ScAl₅As₅Se (#1) by AM05 (remark: doubtful: it includes the strain energy of another functional's geometry) → Sc₆As₅Se–Al₆As₅Se mixing energy (C2/m endmembers as reference) 44.76 meV atom⁻¹